DFT-r2SCAN gives Ni substituting for Rh in RhBiS (P213) (12.5% Ni) a computed widest gap near the Fermi level of 0.274 eV and a computed gap between filled and empty levels of 0.000 eV.
AM05 gives LuLiSTe (P3m1) a computed widest gap near the Fermi level of 1.631 eV and a computed gap between filled and empty levels of 1.631 eV.